First-principles data

α-cristobalite SiO2(101) with 4.9 single silanols per nm², Si atom (in C3H7ClSi; bonded to C and Cl, and to O of the surface) of the adsorbed product of the step O-Si(nPr)Cl2* + H → O-Si(nPr)Cl* + HCl (earlier: Si(nPr)Cl3 binds at O-H and loses Cl as HCl), coverage 0.61 per nm² by r²SCAN ΔSCF on r²SCAN+rVV10 geometries (remark: not checked against measurements; the product may have lower forms) => core-level Si 2p3/2 binding-energy shift (relative to Si bonded to C and 3 Cl in gaseous Si(nPr)Cl3) -1.20 eV, initial-state part of the Si 2p3/2 shift (relative to Si bonded to C and 3 Cl in gaseous Si(nPr)Cl3) -0.74 eV, final-state (screening) part of the Si 2p3/2 shift (relative to Si bonded to C and 3 Cl in gaseous Si(nPr)Cl3) -0.46 eV